Simulation summary

RPBE//r²SCAN+rVV10 gives the reaction 1/2 Br2(g) → Br(surface) on Ir(111) slab, initially bare, with Br surface coverage of 3.9 atoms per square nanometre (0.76 nm² cell) (remark: r2SCAN+rVV10 missed its lab check) an avg. reaction energy, zero to current coverage of -1.16 eV and a mean reaction energy between 1.3 nm⁻² and this coverage of -1.11 eV.
rev-vdW-DF2//r²SCAN+rVV10 gives the reaction S(g) → S(surface) on Cu(111) slab, initially bare, with S surface coverage of 6.1 atoms per square nanometre (0.66 nm² cell) (remark: r2SCAN+rVV10 missed its lab check) an avg. reaction energy, zero to current coverage of -4.38 eV.
HSE06//r²SCAN+rVV10 predicts that the reaction O(surface) + F2(g) → 2 F(surface) + 1/2 O2(g) on fluorinated ZrO2(-111) (monoclinic, rearranged, with F) following O → 2 F substitution at 1.5 sites/nm² (1.33 nm² cell) (remark: not checked against measurements; a rebuilt layer, which a real surface needn't reach) has an avg. reaction energy, zero to current coverage of -4.47 eV.
rev-vdW-DF2//r²SCAN+rVV10 predicts that the reaction 1/2 Br2(g) → Br(surface) on initially bare Al(111), after adsorbing 14.5 Br per nm² (0.83 nm² cell) (remark: r2SCAN+rVV10 missed its lab check; a rebuilt layer, which a real surface needn't reach) has an avg. reaction energy, zero to current coverage of -1.70 eV and a mean reaction energy between 10.9 nm⁻² and this coverage of -1.45 eV.
RPBE//r²SCAN+rVV10 predicts that the reaction H(surface) + HCl(g) → Cl(surface) + H2(g) on Si(100)-(2×1), with one H on each dimer atom, after replacing 1.7 H per nm² by Cl (1.18 nm² cell) (remark: r2SCAN+rVV10 missed its lab check on metals) has an avg. reaction energy, zero to current coverage of -0.64 eV and a mean reaction energy between 0.8 nm⁻² and this coverage of -0.64 eV.
RPBE//r²SCAN+rVV10 gives the reaction HCl(g) → HCl(surface, split or whole) on hydroxylated monoclinic HfO2(001) with 7.6×10¹⁴ bridging OH/cm², after adsorbing 0.9×10¹⁴ HCl/cm² (1.05 nm² cell) (remark: not checked against measurements) an avg. reaction energy, zero to current coverage of -0.78 eV.
rev-vdW-DF2//r²SCAN+rVV10 predicts that the reaction OH(surface) + 1/2 F2(g) → F(surface) + 1/2 O2(g) + 1/2 H2(g) on (101) surface of α-cristobalite SiO2 with 4.9 single silanols per nm², after replacing 2.5 OH per nm² with F (1.63 nm² cell) (remark: not checked against measurements) has an avg. reaction energy, zero to current coverage of -0.60 eV.
RPBE//r²SCAN+rVV10 gives the reaction N(surface) + 3/2 F2(g) → 3 F(surface) + 1/2 N2(g) on initially bare (100) surface of TiN after replacing 8.4 N per nm² with 3 F each (0.71 nm² cell) (remark: not checked against measurements; a rebuilt layer, which a real surface needn't reach) an avg. reaction energy, zero to current coverage of -9.81 eV.